AlN(10-10) (clean surface), surface Al atom (bonded to 3 N, and to As of the adsorbate; level with the adsorbate-free surface's top heavy atom; one of 2 alike) beside reacted AsH3 (split into AsH2 (on Al) and H (on N)), adsorbed at a surface density of 1.08 × 10¹⁴ per cm²
functional: r²SCAN on r²SCAN+rVV10 geometries
remark: other products may be lower
Bader charge of Al (ground state): 2.34 e
Bader charge of Al (with the core hole, counting its charge): 2.33 e

bare Al(111), surface Al atom (bonded to 7 Al, and to O of the adsorbate; 0.2 Å above the adsorbate-free surface's top heavy atom) beside intact adsorbed HCOOH, coverage 0.91 per nm²
functional: r²SCAN on r²SCAN+rVV10 geometries
Bader charge of Al (ground state): 0.78 e
Bader charge of Al (with the core hole, counting its charge): -0.49 e

sapphire (Al2O3), gallium-zinc pair (Ga_{Al}–Zn_{Al}), defect charge of -1
functional: r2SCAN meta-GGA
Bader charge of Al (one atom 2.8 Å from the defect's centre): 2.52 e
Bader charge of O (mean over 2 atoms 3.0 Å from the defect's centre): -1.62 e
Bader charge of O (mean over 2 atoms 3.2 Å from the defect's centre): -1.59 e
Bader charge of Al (mean over 2 atoms 3.6 Å from the defect's centre): 2.52 e